Computed values

At the DFT-HSE06 level, a substitutional copper impurity at the titanium site in rhombohedral BaTiO3 (R3m) (remark: this charge state isn't settled) shows a distance from the Cu atom to its nearest neighbour, O (charge +1) of 1.98 Å and a displacement of the Cu atom from the lattice site (charge +1) of 0.29 Å.
At the DD-RSH-CAM level, a copper interstitial in rhombohedral LaAlO3 (R-3c) shows a distance from the Cu atom to its nearest neighbour, O (charge +3) of 1.78 Å, a distance from the Cu atom to its nearest neighbour, O (charge +2) of 1.88 Å, a distance from the Cu atom to its nearest neighbour, O (charge +1) of 1.94 Å and a distance from the Cu atom to its nearest neighbour, O (charge 0) of 2.01 Å.
According to DD-RSH-CAM, a substitutional copper impurity at the aluminum site in YAG (Y3Al5O12) (Ia-3d) (16a site, CN = 6 (O), d_avg = 1.92 Å) has a distance from the Cu atom to its nearest neighbour, O (charge +2) of 1.88 Å, a displacement of the Cu atom from the lattice site (charge +2) of 0.16 Å, a distance from the Cu atom to its nearest neighbour, O (charge +1) of 1.90 Å, a displacement of the Cu atom from the lattice site (charge +1) of 0.09 Å, a distance from the Cu atom to its nearest neighbour, O (charge 0) of 1.97 Å and a displacement of the Cu atom from the lattice site (charge 0) of 0.00 Å.